Calculated properties

Calculations on the aqueous cleavage of the Ge-Si bond of GeH2-Si on an edge of a ten-atom cage cut from silicon and capped with H, as on a (100) face, with Si elsewhere (a cluster model of SiGe) by HF (extra explicit H2O: 3, etchant: 1 mol/L, pathway: direct, no adduct) with LC-ωPBE-D3(BJ)/SMD//B3LYP-D4 (remark: this method missed its lab check) yield a ΔG of the reactant complex vs. separated reactants (25 °C) of 26.0 kJ/mol, a Gibbs free energy of the transition state (Ge–F formation, Ge–Si cleavage, 4 H transfers) relative to the separated reactants at 25 °C of 185.0 kJ/mol and a relative free energy of the product complex (PC) at 25 °C, with the sum of the isolated reactants set to zero of 47.5 kJ/mol.
Calculations on the hydrolytic cleavage of the Si–N bond of Si(OH)2-NH in the cyclic silicon nitride cluster Si(OH)2NH(SiH2NH)2 by aqueous acid (H3O⁺) (associative attack at 1 molar etchant, with 3 more water molecules included explicitly) with ωB97M-V/C-PCM//B3LYP-D4 (remark: this method missed its lab check) yield a ΔG of the reactant complex vs. separated reactants (25 °C) of 8.4 kJ/mol, a ΔG‡(TS1) vs. separated reactants (Si–O formation, 25 °C) of 24.8 kJ/mol, a Gibbs free energy at 25 °C of adduct intermediate Int1 referenced to the infinitely separated reactants of 18.0 kJ/mol, a second-intermediate free energy referenced to the free reactants (adduct, 25 °C) of 44.4 kJ/mol and a relative free energy of the product complex (PC) at 25 °C, with the sum of the isolated reactants set to zero of -55.2 kJ/mol.
With DLPNO-CCSD(T)/CBS//B3LYP-D4 plus ωB97M-V/SMD solvation, we obtain for HF2⁻-induced Si–Si cleavage of Si(OH)3-SiH3 in water (cluster model for Si) (1 further explicit water, etchant at 1 mol/L, associative path) (remark: this method missed its lab check; with so few waters the separated reactants lie too high, so the etchant seems too reactive) a ΔG of the reactant complex vs. separated reactants (25 °C) of 8.9 kJ/mol, a ΔG‡(TS1) vs. separated reactants (Si–F formation, 25 °C) of 47.5 kJ/mol, a G(adduct intermediate) − G(separated reactants) at 25 °C of 24.1 kJ/mol, a second transition-state free energy at 25 °C for silicon–silicon bond cleavage with 3 hydrogen transfers, referenced to infinitely separated reactants of 51.4 kJ/mol and a relative free energy of the product complex (PC) at 25 °C, with the sum of the isolated reactants set to zero of -105.6 kJ/mol.
With LC-ωPBE-D3(BJ)/SMD//B3LYP-D4, we obtain for aqueous acid attack by H3O⁺ on cluster-modeled Ga2O3 (Ga(OH)F(H2O)-OGa(OH)2(H2O)) with hydrolytic Ga-O bond rupture (hydrolytic pathway, 1 M etchant, 3 added explicit waters) (remark: this method missed its lab check; includes the metal's uptake of water; the metal may hold too few waters; forms with a further bridge, which can be much lower, were left out) a ΔG of the reactant complex vs. separated reactants (25 °C) of -3.9 kJ/mol, a free energy barrier to Ga–O bond breaking measured from the isolated reactants at 25 °C of 32.0 kJ/mol and a relative free energy of the product complex (PC) at 25 °C, with the sum of the isolated reactants set to zero of -0.9 kJ/mol.
With ωB97M-V/C-PCM//B3LYP-D4, we obtain for the aqueous cleavage of the Ge-F bond of Ge(OH)3-F by H3PO4 (3 further explicit waters, etchant at 1 mol/L, associative path) (remark: this method missed its lab check) a ΔG of the reactant complex vs. separated reactants (25 °C) of 8.2 kJ/mol, a Gibbs free energy of the first transition state (Ge-O bond formation and 2 H transfers) relative to the separated reactants at 25 °C of 26.3 kJ/mol, a G(adduct intermediate) − G(separated reactants) at 25 °C of -8.7 kJ/mol, a ΔG(TS2, Ge–F cleavage + H transfer) vs. separated reactants at 25 °C of 32.1 kJ/mol and a relative free energy of the product complex (PC) at 25 °C, with the sum of the isolated reactants set to zero of 33.6 kJ/mol.
Calculations on aqueous-phase Si–C scission by HF2⁻ in the Si(OH)3-CH2CH2SiH3 cluster model of SiC or SiCO (extra explicit H2O: 3, etchant: 1 mol/L, pathway: direct, no adduct) with PBE0-D3(BJ)/SMD//B3LYP-D4 (remark: this method missed its lab check) yield a ΔG of the reactant complex vs. separated reactants (25 °C) of 6.0 kJ/mol, a Gibbs energy of the transition state relative to the separated reactants (Si-F forms, Si-C breaks and H transfer, 25 °C) of 162.6 kJ/mol and a relative free energy of the product complex (PC) at 25 °C, with the sum of the isolated reactants set to zero of -90.9 kJ/mol.
Calculations on the aqueous cleavage of the Ta-N bond of TaO(OH)2-NHTaO(OH)2 (a cluster model of the oxidised surface of a nitride of Ta) by HO2⁻ (keeping its O-O bond) (3 additional explicit water molecules, 1 M etchant, pathway in which the metal first binds the incoming group) with r²SCAN-D4/SMD//B3LYP-D4 (remark: this method missed its lab check; includes the metal's uptake of water; the metal may hold too few waters; forms with a further bridge, which can be much lower, were left out) yield a ΔG of the reactant complex vs. separated reactants (25 °C) of -154.4 kJ/mol, a relative Gibbs energy of TS1 (Ta-O bond forming and H transfer, 25 °C, separated reactants taken as zero) of -99.5 kJ/mol, a G(intermediate) − G(separated reactants) at 25 °C (bond intact, new non-aqua ligand on the metal) of -172.5 kJ/mol, a G(TS2) − G(separated reactants) for the Ta–N bond-breaking step at 25 °C of -124.1 kJ/mol and a relative free energy of the product complex (PC) at 25 °C, with the sum of the isolated reactants set to zero of -180.2 kJ/mol.
Calculations on the aqueous cleavage of the Si-H bond of Si(OH)2F-H by HF (3 further explicit waters, etchant at 1 mol/L, associative path) with ωB97M-V/C-PCM//B3LYP-D4 (remark: this method missed its lab check) yield a ΔG of the reactant complex vs. separated reactants (25 °C) of 19.4 kJ/mol, a Gibbs free energy of the first transition state (Si-F bond formation and 2 H transfers) relative to the separated reactants at 25 °C of 37.9 kJ/mol, a G(adduct intermediate) − G(separated reactants) at 25 °C of 29.5 kJ/mol, a ΔG_TS2 (Si-H breaking + H transfer, T = 25 °C, relative to the free reactants) of 75.7 kJ/mol and a relative free energy of the product complex (PC) at 25 °C, with the sum of the isolated reactants set to zero of -79.6 kJ/mol.
With ωB97M-V/SMD//B3LYP-D4, we obtain for the aqueous cleavage of the Sn-N bond of Sn(OH)3-NHSn(OH)3 (a cluster model of the oxidised surface of a nitride of Sn) by HF2⁻ (3 further explicit waters, etchant at 1 mol/L, a path on which the metal first binds the new group) (remark: this method missed its lab check; includes the metal's uptake of water; the metal may hold too few waters; forms with a further bridge, which can be much lower, were left out) a ΔG of the reactant complex vs. separated reactants (25 °C) of -102.2 kJ/mol, a relative Gibbs energy of TS1 (Sn-F bond forming and H transfer, 25 °C, separated reactants taken as zero) of -91.8 kJ/mol, a ΔG for forming the first intermediate, with the bond unbroken and a new non-water ligand on the metal, from the separate reactants at 25 °C of -132.3 kJ/mol, a free energy of the Sn–F bond-forming/H-transfer transition state TS2 at 25 °C relative to the reactants at infinite separation of -75.1 kJ/mol, a Gibbs free energy of the second intermediate (bond intact, new non-water ligand on the metal) relative to the separated reactants at 25 °C of -133.7 kJ/mol and a TS3 free energy vs. free reactants (Sn-N bond rupture, 25 °C) of -80.1 kJ/mol.
Calculations on OH⁻-mediated Si–Ge bond scission in the SiGe model cluster SiH2(OH)-Ge(SiH3)3 in water (extra explicit H2O: 3, etchant: 1 mol/L, pathway: direct, no adduct) with ωB97M-V/C-PCM//B3LYP-D4 (remark: this method missed its lab check) yield a ΔG of the reactant complex vs. separated reactants (25 °C) of -17.5 kJ/mol, a ΔG(separated reactants → TS1) at 25 °C for Si–Ge cleavage with Si–O formation and H transfer of 38.1 kJ/mol, a free energy at 25 °C of the bond-cleaved intermediate with a new group on the centre, relative to the isolated reactants of -69.8 kJ/mol, a relative Gibbs energy of TS2 (hydrogen transfer, 25 °C, separated reactants as zero) of -29.5 kJ/mol and a relative free energy of the product complex (PC) at 25 °C, with the sum of the isolated reactants set to zero of -76.4 kJ/mol.
Calculations on HF2⁻-mediated Ge–Si bond breaking with NH4⁺ participation in the SiGe model compound Ge(SiH3)(OH)2-SiH3 in water (associative mechanism, 3 additional explicit waters, preformed etchant complex at 1 mol/L) with LC-ωPBE-D3(BJ)/SMD//B3LYP-D4 (remark: this method missed its lab check) yield a ΔG of the reactant complex vs. separated reactants (25 °C) of 18.3 kJ/mol, a ΔG‡(TS1) vs. separated reactants (Ge–F formation, 25 °C) of 49.7 kJ/mol, a Gibbs free energy at 25 °C of adduct intermediate Int1 referenced to the infinitely separated reactants of 34.5 kJ/mol, a G(TS2) − G(separated reactants) for the Ge–Si bond-breaking step at 25 °C of 148.1 kJ/mol, a G(INT2) − G(separated reactants) at 25 °C (bond broken, new group on the center) of 146.3 kJ/mol and a G_rel of the 3rd TS (H transfer, T = 25 °C, zero at separated reactants) of 144.3 kJ/mol.
With PBE0-D3(BJ)/SMD//B3LYP-D4, we obtain for the aqueous cleavage of the Si-N bond of Si(NH2)2(OH)-NHSiH3 (a cluster model of silicon nitride) by HF with HCl (3 further explicit waters, etchant at 1 mol/L, its parts already together, associative path) (remark: this method missed its lab check) a ΔG of the reactant complex vs. separated reactants (25 °C) of -32.4 kJ/mol, a ΔG‡(TS1) vs. separated reactants (Si–F formation, 25 °C) of -12.1 kJ/mol, a Gibbs free energy at 25 °C of adduct intermediate Int1 referenced to the infinitely separated reactants of -103.9 kJ/mol, a second-intermediate free energy referenced to the free reactants (adduct, 25 °C) of -84.7 kJ/mol, a ΔG(separated reactants → adduct IM3) at 25 °C of -69.6 kJ/mol and a G_rel of the 4th TS (2 hydrogen transfers, 25 °C, zero at separated reactants) of -64.1 kJ/mol.
With ωB97M-V/C-PCM//B3LYP-D4, we obtain for rupture of the silicon–oxygen bond of the low-k organosilicate model compound Si(CH3)2F-OSiH3 by the HF2⁻ anion in an aqueous medium (associative attack at 1 molar etchant, with 3 more water molecules included explicitly) (remark: this method missed its lab check) a ΔG of the reactant complex vs. separated reactants (25 °C) of 38.6 kJ/mol, a ΔG‡(TS1) vs. separated reactants (Si–F formation, 25 °C) of 52.8 kJ/mol, a G(adduct intermediate) − G(separated reactants) at 25 °C of 50.1 kJ/mol, a ΔG(TS2, Si–O cleavage + H transfer) vs. separated reactants at 25 °C of 66.3 kJ/mol and a relative free energy of the product complex (PC) at 25 °C, with the sum of the isolated reactants set to zero of 43.2 kJ/mol.
With LC-ωPBE-D3(BJ)/SMD//B3LYP-D4, we obtain for aqueous-phase Si–Si bond scission by water (aided by NH3) in the SiH(SiH3)2-SiH3 cluster model of Si (associative attack at 1 molar etchant, with 3 more water molecules included explicitly) (remark: this method missed its lab check) a ΔG of the reactant complex vs. separated reactants (25 °C) of 28.5 kJ/mol, a ΔG‡(TS1) vs. separated reactants (Si–O formation, 25 °C) of 85.0 kJ/mol, a Gibbs free energy at 25 °C of adduct intermediate Int1 referenced to the infinitely separated reactants of 77.5 kJ/mol, a ΔG(TS2, Si–Si cleavage) vs. separated reactants at 25 °C of 113.3 kJ/mol, a G(INT2) − G(separated reactants) at 25 °C (bond broken, new group on the center) of 96.3 kJ/mol and a G_rel of the 3rd TS (H transfer, T = 25 °C, zero at separated reactants) of 98.6 kJ/mol.
Calculations on the aqueous cleavage of the Si-N bond of Si(NHSiH3)(OSiH3)(OH)-NHSiH3 (a cluster model of silicon oxynitride) by HF (3 further explicit waters, etchant at 1 mol/L, associative path) with PBE0-D3(BJ)/SMD//B3LYP-D4 (remark: this method missed its lab check) yield a ΔG of the reactant complex vs. separated reactants (25 °C) of 30.9 kJ/mol, a ΔG‡(TS1) vs. separated reactants (Si–F formation, 25 °C) of 54.0 kJ/mol, a Gibbs free energy at 25 °C of adduct intermediate Int1 referenced to the infinitely separated reactants of 0.8 kJ/mol, a second-intermediate free energy referenced to the free reactants (adduct, 25 °C) of -0.1 kJ/mol, a G(TS2) − G(separated reactants) for the Si–N bond-breaking step at 25 °C of 11.1 kJ/mol and a relative free energy of the product complex (PC) at 25 °C, with the sum of the isolated reactants set to zero of -18.2 kJ/mol.
Calculations on the Si-N bond-breaking reaction in wet etching of silicon nitride by aqueous F⁻ (cluster model Si(NHSiH3)3-NH2) (associative attack at 1 molar etchant, with 3 more water molecules included explicitly) with ωB97M-V/C-PCM//B3LYP-D4 (remark: this method missed its lab check) yield a ΔG of the reactant complex vs. separated reactants (25 °C) of 35.8 kJ/mol, a ΔG‡(TS1) vs. separated reactants (Si–F formation, 25 °C) of 56.5 kJ/mol, a Gibbs free energy at 25 °C of adduct intermediate Int1 referenced to the infinitely separated reactants of 43.1 kJ/mol, a second-intermediate free energy referenced to the free reactants (adduct, 25 °C) of 36.3 kJ/mol, a TS3 free energy vs. free reactants (Si-N bond rupture, 25 °C) of 63.5 kJ/mol and a relative free energy of the product complex (PC) at 25 °C, with the sum of the isolated reactants set to zero of -21.0 kJ/mol.
With DLPNO-CCSD(T)/CBS//B3LYP-D4 plus ωB97M-V/SMD solvation, we obtain for the aqueous reaction of HCl with Si(NH2)3–NH2 (a molecular model of silicon nitride) to cleave the Si–N linkage (3 more waters included explicitly, 1 mol dm⁻³ etchant with its components already associated, proceeds directly with no adduct) (remark: this method missed its lab check) a ΔG of the reactant complex vs. separated reactants (25 °C) of -39.6 kJ/mol, a free-energy barrier from the separated reactants for Si–Cl bond formation and Si–N bond cleavage at 25 °C of 9.0 kJ/mol and a relative free energy of the product complex (PC) at 25 °C, with the sum of the isolated reactants set to zero of -60.9 kJ/mol.
With DLPNO-CCSD(T)/CBS//B3LYP-D4 plus ωB97M-V/SMD solvation, we obtain for the aqueous cleavage of the Si-Br bond of SiH3-Br by F⁻ (3 further explicit waters, etchant at 1 mol/L, associative path) (remark: this method missed its lab check) a ΔG of the reactant complex vs. separated reactants (25 °C) of 32.3 kJ/mol, a G(adduct intermediate) − G(separated reactants) at 25 °C of -36.0 kJ/mol and a relative free energy of the product complex (PC) at 25 °C, with the sum of the isolated reactants set to zero of -53.6 kJ/mol.
With ωB97M-V/C-PCM//B3LYP-D4, we obtain for the aqueous cleavage of the Si-O bond of Si(OSi(OH)3)2F-OSi(OH)3 (a cluster model of SiO2) by HF with H3O⁺ (3 further explicit waters, etchant at 1 mol/L, its parts already together, associative path) (remark: this method missed its lab check) a ΔG of the reactant complex vs. separated reactants (25 °C) of 22.8 kJ/mol, a relative Gibbs energy of TS1 (Si-F bond forming and H transfer, 25 °C, separated reactants taken as zero) of 77.2 kJ/mol, a G(adduct intermediate) − G(separated reactants) at 25 °C of 64.8 kJ/mol and a relative free energy of the product complex (PC) at 25 °C, with the sum of the isolated reactants set to zero of 19.5 kJ/mol.
With ωB97M-V/C-PCM//B3LYP-D4, we obtain for the aqueous cleavage of the Ge-H bond of GeH(GeH3)2-H (a cluster model of germanium) by water (2 further explicit waters, in pure water, direct path with no adduct) (remark: this method missed its lab check) a ΔG of the reactant complex vs. separated reactants (25 °C) of 34.9 kJ/mol, a free energy change at 25 °C from the separate reactants to the transition state for Ge-O bond making, Ge-H bond breaking and H transfer of 262.2 kJ/mol and a relative free energy of the product complex (PC) at 25 °C, with the sum of the isolated reactants set to zero of 42.1 kJ/mol.
With ωB97M-V/C-PCM//B3LYP-D4, we obtain for the aqueous cleavage of the W-O bond of WO2(OH)-OWO2OH (a cluster model of WO3) by HCl (3 further explicit waters, etchant at 1 mol/L, its parts already together, a path on which the metal first binds the new group) (remark: this method missed its lab check; includes the metal's uptake of water; the metal may hold too few waters; forms with a further bridge, which can be much lower, were left out) a ΔG of the reactant complex vs. separated reactants (25 °C) of -24.8 kJ/mol, a ΔG‡(TS1) vs. separated reactants (W–Cl formation, 25 °C) of -51.7 kJ/mol, a ΔG for forming the first intermediate, with the bond unbroken and a new non-water ligand on the metal, from the separate reactants at 25 °C of -61.5 kJ/mol, a relative Gibbs energy of TS2 (hydrogen transfer, 25 °C, separated reactants as zero) of -23.7 kJ/mol, a Gibbs free energy of the second intermediate (bond intact, new non-water ligand on the metal) relative to the separated reactants at 25 °C of -42.8 kJ/mol and a relative free energy of the product complex (PC) at 25 °C, with the sum of the isolated reactants set to zero of -0.6 kJ/mol.
Calculations on the aqueous oxidation of the Ge-H bond of Ge(GeH3)2F-H (a cluster model of germanium) by peracetic acid (3 further explicit waters, etchant at 1 mol/L, multistep oxidation) with LC-ωPBE-D3(BJ)/SMD//B3LYP-D4 (remark: this method missed its lab check) yield a ΔG of the reactant complex vs. separated reactants (25 °C) of 23.2 kJ/mol, a G(adduct intermediate) − G(separated reactants) at 25 °C of 23.1 kJ/mol, a Gibbs energy of the second transition state relative to the separated reactants (Ge-O forms, H-O forms, Ge-H breaks, Ge-O breaks and O-O breaks, 25 °C) of 147.1 kJ/mol and a relative free energy of the product complex (PC) at 25 °C, with the sum of the isolated reactants set to zero of -366.0 kJ/mol.
With ωB97M-V/SMD//B3LYP-D4, we obtain for the aqueous oxidation of the Ge-Si bond of GeH2(SiH3)-SiH3 (a cluster model of SiGe) by ClO⁻ (3 further explicit waters, etchant at 1 mol/L, one-step oxidation) (remark: this method missed its lab check) a ΔG of the reactant complex vs. separated reactants (25 °C) of 31.5 kJ/mol, a Gibbs energy of the transition state relative to the separated reactants (Ge-O forms, Si-O forms, Ge-Si breaks and O-Cl breaks, 25 °C) of 57.2 kJ/mol and a relative free energy of the product complex (PC) at 25 °C, with the sum of the isolated reactants set to zero of -377.2 kJ/mol.
Calculations on H3PO4-assisted water attack on B(OH)2–OSi(OH)3 with B–O bond rupture in the aqueous phase (molecular model of borosilicate glass) (associative attack at 1 molar etchant, with 3 more water molecules included explicitly) with ωB97M-V/C-PCM//B3LYP-D4 (remark: this method missed its lab check) yield a ΔG of the reactant complex vs. separated reactants (25 °C) of 14.6 kJ/mol, a ΔG‡(TS1) vs. separated reactants (B–O formation, 25 °C) of 46.8 kJ/mol, a Gibbs free energy at 25 °C of adduct intermediate Int1 referenced to the infinitely separated reactants of 45.7 kJ/mol, a second-intermediate free energy referenced to the free reactants (adduct, 25 °C) of 54.3 kJ/mol and a relative free energy of the product complex (PC) at 25 °C, with the sum of the isolated reactants set to zero of 38.3 kJ/mol.
Calculations on Si–O bond cleavage in Si(OH)2F-OSi(OH)3 (a cluster model of SiO2) by H3PO4 in aqueous solution (associative attack at 1 molar etchant, with 3 more water molecules included explicitly) with ωB97M-V/SMD//B3LYP-D4 (remark: this method missed its lab check) yield a ΔG of the reactant complex vs. separated reactants (25 °C) of 16.7 kJ/mol, a ΔG‡(TS1) vs. separated reactants (Si–O formation, 25 °C) of 33.8 kJ/mol, a Gibbs free energy at 25 °C of adduct intermediate Int1 referenced to the infinitely separated reactants of 30.3 kJ/mol, a relative Gibbs energy of TS2 (hydrogen transfer, 25 °C, separated reactants as zero) of 51.5 kJ/mol, a second-intermediate free energy referenced to the free reactants (adduct, 25 °C) of 47.2 kJ/mol and a TS3 free energy vs. free reactants (Si-O bond rupture, 25 °C) of 51.1 kJ/mol.
With r²SCAN-D4/SMD//B3LYP-D4, we obtain for the oxidation of the Ge–Si bond in the SiGe cluster model GeH2(SiH3)-SiH3 by HOCl in aqueous solution (single-step oxidation in 1 M etchant, 3 extra water molecules treated explicitly) (remark: this method missed its lab check) a ΔG of the reactant complex vs. separated reactants (25 °C) of 29.8 kJ/mol, a Gibbs energy of the transition state relative to the separated reactants (Ge-O forms, Si-O forms, Ge-Si breaks, O-Cl breaks and H transfer, 25 °C) of 67.2 kJ/mol and a relative free energy of the product complex (PC) at 25 °C, with the sum of the isolated reactants set to zero of -333.3 kJ/mol.
Calculations on the aqueous cleavage of the Ge-Si bond of Ge(SiH3)2F-SiH3 (a cluster model of SiGe) by F⁻ (3 further explicit waters, etchant at 1 mol/L, direct path with no adduct) with LC-ωPBE-D3(BJ)/SMD//B3LYP-D4 (remark: this method missed its lab check) yield a ΔG of the reactant complex vs. separated reactants (25 °C) of 26.6 kJ/mol, a Gibbs energy of the transition state relative to the separated reactants (Ge-F forms, Ge-O forms, Ge-Si breaks and H transfer, 25 °C) of 163.1 kJ/mol and a relative free energy of the product complex (PC) at 25 °C, with the sum of the isolated reactants set to zero of 16.4 kJ/mol.
With r²SCAN-D4/SMD//B3LYP-D4, we obtain for the aqueous cleavage of the Ti-N bond of Ti(OH)3-NHTi(OH)3 (a cluster model of the oxidised surface of a nitride of Ti) by two HF (explicit solvation by 3 extra waters, 1 molar etchant in preassociated form, bond from metal to entering group formed first) (remark: this method missed its lab check; includes the metal's uptake of water; the metal may hold too few waters; forms with a further bridge, which can be much lower, were left out) a ΔG of the reactant complex vs. separated reactants (25 °C) of -38.8 kJ/mol, a relative Gibbs energy of TS1 (Ti-F bond forming and H transfer, 25 °C, separated reactants taken as zero) of -34.7 kJ/mol, a ΔG for forming the first intermediate, with the bond unbroken and a new non-water ligand on the metal, from the separate reactants at 25 °C of -72.7 kJ/mol, a Gibbs free energy of TS2 (Ti–F bond formation) relative to the separated reactants at 25 °C of -58.5 kJ/mol, a Gibbs free energy of the second intermediate (bond intact, new non-water ligand on the metal) relative to the separated reactants at 25 °C of -100.0 kJ/mol and a relative free energy of the product complex (PC) at 25 °C, with the sum of the isolated reactants set to zero of -140.3 kJ/mol.
Calculations on the aqueous cleavage of the Si-Si bond of SiH3-SiH3 (a cluster model of silicon) by HF2⁻ (3 further explicit waters, etchant at 1 mol/L, associative path) with LC-ωPBE-D3(BJ)/SMD//B3LYP-D4 (remark: this method missed its lab check) yield a ΔG of the reactant complex vs. separated reactants (25 °C) of 27.6 kJ/mol, a Gibbs free energy of the first transition state (Si-F bond formation and 2 H transfers) relative to the separated reactants at 25 °C of 72.2 kJ/mol, a Gibbs free energy at 25 °C of adduct intermediate Int1 referenced to the infinitely separated reactants of 68.2 kJ/mol, a G(INT2) − G(separated reactants) at 25 °C (bond broken, new group on the center) of 113.1 kJ/mol, a Gibbs free energy of intermediate 3 (bond cleaved, new group on the central atom) relative to the separated reactants at 25 °C of 109.5 kJ/mol and a relative free energy of the product complex (PC) at 25 °C, with the sum of the isolated reactants set to zero of -63.1 kJ/mol.
Calculations on the reaction of TaO(OH)2-NHTaO(OH)2 (a model cluster for the oxidized tantalum nitride surface) with H2O2 in water that breaks the Ta–N bond without O–O cleavage (3 additional explicit water molecules, 1 M etchant, pathway in which the metal first binds the incoming group) with LC-ωPBE-D3(BJ)/SMD//B3LYP-D4 (remark: this method missed its lab check; includes the metal's uptake of water; the metal may hold too few waters; forms with a further bridge, which can be much lower, were left out) yield a ΔG of the reactant complex vs. separated reactants (25 °C) of -81.0 kJ/mol, a ΔG‡(TS1) vs. separated reactants (Ta–O formation, 25 °C) of -79.5 kJ/mol, a ΔG for forming the first intermediate, with the bond unbroken and a new non-water ligand on the metal, from the separate reactants at 25 °C of -89.5 kJ/mol, a Gibbs energy ΔG at 25 °C of transition state 2 (2 hydrogen transfers) referenced to infinitely separated reactants of -90.7 kJ/mol, a Gibbs free energy of the second intermediate (bond intact, new non-water ligand on the metal) relative to the separated reactants at 25 °C of -98.8 kJ/mol and a relative free energy of the product complex (PC) at 25 °C, with the sum of the isolated reactants set to zero of -131.8 kJ/mol.
Calculations on HF2⁻-mediated Si–Ge bond scission in the SiGe model cluster Si(GeH3)F2-GeH3 in water (associative attack at 1 molar etchant, with 3 more water molecules included explicitly) with r²SCAN-D4/SMD//B3LYP-D4 (remark: this method missed its lab check) yield a ΔG of the reactant complex vs. separated reactants (25 °C) of 22.7 kJ/mol, a Gibbs free energy at 25 °C of adduct intermediate Int1 referenced to the infinitely separated reactants of -0.6 kJ/mol, a free energy of the Si–F bond-forming/H-transfer transition state TS2 at 25 °C relative to the reactants at infinite separation of 28.0 kJ/mol, a second-intermediate free energy referenced to the free reactants (adduct, 25 °C) of 2.5 kJ/mol, a TS3 free energy vs. free reactants (Si-Ge bond rupture, 25 °C) of 30.3 kJ/mol and a Gibbs free energy of intermediate 3 (bond cleaved, new group on the central atom) relative to the separated reactants at 25 °C of -7.9 kJ/mol.
With PBE0-D3(BJ)/SMD//B3LYP-D4, we obtain for the aqueous cleavage of the Si-O bond of Si(OH)F2-OSiH3 (a cluster model of SiO2) by H2F3⁻ (3 further explicit waters, etchant at 1 mol/L, associative path) (remark: this method missed its lab check) a ΔG of the reactant complex vs. separated reactants (25 °C) of 19.6 kJ/mol, a Gibbs free energy of the first transition state (Si-F bond formation and 2 H transfers) relative to the separated reactants at 25 °C of 29.5 kJ/mol, a Gibbs free energy at 25 °C of adduct intermediate Int1 referenced to the infinitely separated reactants of 3.2 kJ/mol, a relative Gibbs energy of TS2 (hydrogen transfer, 25 °C, separated reactants as zero) of 7.5 kJ/mol, a second-intermediate free energy referenced to the free reactants (adduct, 25 °C) of 8.5 kJ/mol and a ΔG(TS3) vs. separated reactants (Si–F formation, H transfer, 25 °C) of 26.1 kJ/mol.